KNpVCl6 [P-31c, #163] by r2SCAN+U+rVV10 shifted to the HSE06 gap -> direct optical absorption onset E_onset at 1 μm⁻¹ 4.40 eV, calculated excess of the optical onset over the energy gap 0.63 eV, direct optical absorption onset E_onset at 10 μm⁻¹ 5.05 eV, direct contribution to the absorption coefficient at 589 nm 0.00 per μm, η_max of an ideal 0.5 μm thick solar cell (direct transitions only) 0.0 %
Li2Pb2O3 [P21/c] by r2SCAN+rVV10 shifted to the HSE06 gap -> direct optical absorption onset E_onset at 1 μm⁻¹ 3.33 eV, calculated excess of the optical onset over the energy gap 0.40 eV, direct optical absorption onset E_onset at 10 μm⁻¹ 3.58 eV, direct contribution to the absorption coefficient at 589 nm 0.00 per μm, η_max of an ideal 0.5 μm thick solar cell (direct transitions only) 2.0 %